## C18H6Ca3O12 (R-3), (0001) surface, ending in Ca over 3 O, from the bulk band edges
r2SCAN+rVV10 results
ionization energy: 7.9 eV

## Al₁₀Ge₂O₁₉ (Cmc2₁), (010) face, terminated by AlO₂ over Al, from the bulk band edges
r2SCAN meta-GGA results
electron affinity: 4.8 eV

## C₈HN₄O₂Rb (P2₁/c), (001) face, terminated by N over C
r2SCAN+rVV10 results
surface energy: 0.2 J/m2

## BN₁₋ₓAsₓ (x = 0.077) (F4̄3m), random alloy
r2SCAN meta-GGA results
mean nearest neighbour distances (B–N): 1.59 Å
mean nearest neighbour distances (B–As): 1.86 Å